compound  space group  theory  density of states within about 0.2 eV of the Fermi level [states/eV per atom]
Pt7Pb  Fm-3m, No. 225  OFR2  1.140